Simulation summary

When K2Hg2Sb2Te5Se [Pmn2_1, #31] is calculated with r²SCANh, the formation energy is -0.5 eV/atom.
We ran HSE06 hybrid DFT on Cs2ZnSnS4 (cesium zinc tin sulfide) [C2/c, #15] and found that its theoretical band gap is 2.6 eV.
We ran r2SCAN meta-GGA on Al4Si2C5 [R-3m] and found that its formation energy is -0.2 eV/atom.
We ran r²SCAN+rVV10 on a (120)-oriented surface of MgAl2Te4 (magnesium aluminum telluride) [Pmm2, #25] and found that its surface energy is 0.4 J/m2.
We ran r²SCANh on Ba2LaAgTi4O12 [Amm2] (remark: without LO-TO splitting) and found that its highest zone-center phonon frequency is 834 cm-1.
When Ag2MgGeS4 [I-42m] (temperature: 900, bands: hse06, carriers: holes, doping: 19) is calculated with perturbation theory (r²SCAN), the electronic permittivity, as AMSET was given it is 5.8.
We ran r2SCAN meta-GGA on a Cd4N2Se(101) slab [I-4, #82] and found that its surface energy is 0.4 J/m2.
When pyrite CuS2 is calculated with r2SCAN meta-GGA, the formation energy is -0.2 eV/atom.
We ran r2SCAN meta-GGA on the Pr-Ni-Sn compound Pr2NiSn4 [Pnma, #62] (remark: 4f moments left out) and found that its net magnetic moment is 0.0 μB/atom.
We ran rev-vdW-DF2 on As3Se2 [R-3m] and found that its volume is 22 Å³/atom.
When ordered WSe0.5S1.5 [P-6m2, #187] is calculated with r²SCAN+D4, the net magnetic moment is 0.0 μB/atom.
We ran r2SCAN meta-GGA on the W-Mo-Tc-Al compound WMo2Tc3Al [P4/nmm, #129] and found that its net magnetic moment is 0.0 μB/atom.
When CrAlP (chromium aluminum phosphide) [I4mm, #107] is calculated with DD-r²SCANH, the theoretical band gap is 0.3 eV.
We ran HSE06 hybrid DFT on Cs2TlNd3Te6 (cesium thallium neodymium telluride) [C2/m, #12] (remark: 4f levels left out) and found that its theoretical least direct gap is 2.35 eV.
We ran r²SCAN+U on Li16Hf8WMo7O48 [P1, #1] and found that its formation energy is -2.7 eV/atom.
When SrSc4O6 [Cmcm] is calculated with r2SCAN meta-GGA, the net magnetic moment is 0.0 μB/atom.
When CuBe18BSe20 [I-42m, #121] is calculated with HSE06 hybrid DFT, the theoretical band gap is 3.0 eV.
We ran r²SCAN+rVV10 on Cu2HgSnTe2Se2 [C2] and found that its density is 6.63 g/cm³, its energy above competing phases is 23 meV/atom, its cohesive energy is 3.09 eV/atom and its states at Fermi level is 0.011 per eV per atom.
We ran optB86b-vdW on HgP2 [P63/mmc] and found that its volume is 23 Å³/atom.
When FeSbO4 [I41md] (temperature: 300) is calculated with Boltzmann equation in r²SCAN+U (remark: without scattering by spins), the mean lattice thermal conductivity in r2SCAN+U at 300 K is 22.3 W/(m K), the lattice thermal conductivity in its worst direction at 300 K by the Boltzmann equation in r2SCAN+U is 21.42 W/(m K) and the ratio of the best direction's lattice thermal conductivity to the worst's at 300 K by the Boltzmann equation in r2SCAN+U is 1.13.
When HfSi2O3N2 [Cm, #8] is calculated with r2SCAN meta-GGA, the bulk modulus is 126 GPa.
When Ba3Bi2O (barium bismuth oxide) [Cmcm, #63] is calculated with r²SCAN+rVV10, the shear modulus is 19 GPa and the Young's modulus is 47 GPa.
When PtSiS [P2_13, #198] is calculated with r²SCAN+D4, the shear modulus is 94 GPa and the Young's modulus is 237 GPa.
We ran r²SCAN+D4 on Bi2Ge4Se5S2 [Cm, #8] and found that its volume is 25 Å³/atom.
When the Na-Mg-Pd-Hg compound NaMgPd3Hg4 [P6/mmm, #191] is calculated with r2SCAN meta-GGA, the theoretical band gap is 0.0 eV.
We ran a fit to the RPA's screening (on r²SCAN's bands) on BeSiO3 [Aem2, #39] and found that its inverse range of the screening is 1.44 Å⁻¹.
When MgHf3C2N2 [R-3m] is calculated with r2SCAN meta-GGA, the volume is 12 Å³/atom.
We ran HSE06 hybrid DFT on Li3GeSb3Te7 [R3, #146] and found that its theoretical least direct gap is 1.21 eV.
We ran DFT (PBEsol) on Pa2CdC [P63/mmc] and found that its density is 12.20 g/cm³, its energy above competing phases is 45 meV/atom and its states at Fermi level is 1.25 per eV per atom.
We ran r2SCAN meta-GGA on PaTcGe (protactinium technetium germanide) [Pnma, #62] and found that its root-mean-square Fermi velocity is 1.68 10⁵ m/s.
We ran HSE06 hybrid DFT on La3Au3Bi4 [I-43d] and found that its theoretical least direct gap is 0.80 eV.
We ran r²SCAN+rVV10 on LiAuGa2Te4 (lithium gold gallium telluride) [I-42m, #121] and found that its net magnetic moment is 0.0 μB/atom.